Simulation summary

HSE06 predicts that a lithium-on-aluminum substitution (site 1 of 3) in orthorhombic MnAl6 (Cmcm, no. 63) (1 of 24 replaced) has a N(E) within ~0.4 eV of EF of 0.227 states/eV per atom.
HSE06 predicts that a neutral Zn vacancy in MnAgZn (P4/nmm) (24-atom cell) has a N(E) within ~0.4 eV of EF of 0.282 states/eV per atom, a spin polarisation near the Fermi level of -25.59 %, a net μ_spin per cell of 29.72 μ_B and a maximum site-projected spin moment of 3.832 μ_B.
r2SCAN predicts that the neutral hafnium vacancy in tetragonal HfIr4Al3 (P4/mmm, no. 123) (32 atoms/cell) has a N(E) within ~0.4 eV of EF of 0.267 states/eV per atom.
BEEF-vdW gives tetragonal Pu2SOF2 (P-4m2, no. 115) (remark: doubtful) a N(E) within ~0.4 eV of EF of 1.305 states/eV per atom and a spin polarisation near the Fermi level of 100 %.
r2SCAN+rVV10 gives an indium-on-platinum substitution (next to 6 Se) in trigonal ordered SnPtS1.5Se2.5 (P3m1, no. 156) (1 of 6 replaced) a N(E) within ~0.4 eV of EF of 0.199 states/eV per atom.
r2SCAN+SOC gives rhombohedral Y2CuSe (R-3m, no. 166) a N(E) within ~0.4 eV of EF of 0.696 states/eV per atom.
r2SCAN+rVV10 predicts that an iron-on-cobalt substitution in hexagonal TiCoSi (P-62m, no. 189) (1 of 9 replaced) has a N(E) within ~0.4 eV of EF of 0.608 states/eV per atom.
HSE03+SOC gives a neutral N interstitial in Sc3Zr (C2/m) (32-atom cell) a N(E) within ~0.4 eV of EF of 1.248 states/eV per atom.
r2SCAN+rVV10 gives a cobalt-on-nickel substitution (12-fold site) in tetragonal Ni5InP (P4/mmm, no. 123) (1 of 20 replaced) a N(E) within ~0.4 eV of EF of 0.548 states/eV per atom.
optB88-vdW predicts that Hf2IrSi2 (C2/m) has a N(E) within ~0.4 eV of EF of 0.361 states/eV per atom.
r2SCAN+D3(BJ)+SOC predicts that Nb2IrRh (P4/mmm) has a N(E) within ~0.4 eV of EF of 0.802 states/eV per atom.
r2SCAN gives an indium-on-tin substitution (site 4 of 6) in trigonal Pd6NiAu2Sn6 (P3m1, no. 156) (1 of 18 replaced) a N(E) within ~0.4 eV of EF of 0.389 states/eV per atom.
LDA predicts that a neutral Te-on-As antisite in Sc3As2Te (I4/mmm) (30-atom cell) has a N(E) within ~0.4 eV of EF of 0.405 states/eV per atom.
HSE06 gives a tellurium-on-phosphorus substitution (8-fold site) in orthorhombic Zr3Pd4P4 (Immm, no. 71) (1 of 12 replaced) a N(E) within ~0.4 eV of EF of 0.289 states/eV per atom.
HSE06 predicts that a germanium-on-silicon substitution (6-fold site) in trigonal TiTaSi (P31m, no. 157) (1 of 9 replaced) (remark: doubtful: the average over energy may be far from the value at the Fermi level itself, and can even change the other way) has a N(E) within ~0.4 eV of EF of 0.560 states/eV per atom.
r2SCAN+rVV10 gives the neutral platinum vacancy in tetragonal Fe3PtNi4 (I4/mmm, no. 139) (32 atoms/cell) a N(E) within ~0.4 eV of EF of 0.600 states/eV per atom, a spin polarisation near the Fermi level of -52.85 %, a net μ_spin per cell of 49.12 μ_B and a maximum site-projected spin moment of 3.211 μ_B.